DFT (r2SCAN) gives double perovskite NbScBa2O6 (Fm-3m, #225) a modulus of elasticity in shear of 101 GPa and a Young's modulus E of 250 GPa. strained cells' stresses (r2SCAN+rVV10) predicts that LaPb4KSe6 (I4_1/amd, #141) (temperature: 600, bands: hse06, carriers: holes, doping: 19) has a longitudinal modulus M passed to AMSET of 78 GPa. r2SCAN+U gives Mg4Ni6Ge2AsO16 (R-3m) a modulus of elasticity in shear of 83 GPa and a Young's modulus E of 213 GPa. hybrid DFT (HSE06) gives MoO2Cl2 (Cc, #9) a calculated energy gap of 3.27 eV.